At the PBEsol level, Mg2AgGaTe3Se in Cm shows a bulk modulus of 44 GPa.

At the r2SCAN level, YScTe in P4/nmm shows a bulk modulus of 72 GPa.

At the MACE-MPA-0 (machine-learned potential) level, hexagonal Al<sub>3</sub>ZnNiPtZr<sub>3</sub> in P-6 shows a bulk modulus of 126 GPa.

At the r2SCAN level, trigonal HfSrTeO<sub>6</sub> in P312 (in the SrPtTeO<sub>6</sub> lattice) shows a bulk modulus of 117 GPa.

At the rigid-ion Morse (force field) level, orthorhombic Ge<sub>2</sub>TiSiO<sub>8</sub> in Pmmm shows a bulk modulus of 275 GPa.

According to PBEsol, AlRuNi2C in P4/mmm has a bulk modulus of 242 GPa.

At the PBEsol level, orthorhombic ZnIrLaCa in Amm2 shows a bulk modulus of 63 GPa.

At the MACE-MPA-0 (machine-learned potential) level, tetragonal ZnBeTe<sub>2</sub> in I-42d shows a bulk modulus of 56 GPa.